Calculated properties

compound; space group; case; theory; density of states within about 0.4 eV of the Fermi energy [states/eV per atom]
RhIr2Te6; C2/m; Bi incorporated on the Te sublattice (next to 3 Ir), 8.33% Bi; PBEsol; 0.372
La9In3N2; P-3m1; neutral C interstitial, 28-atom cell; PBEsol; 0.741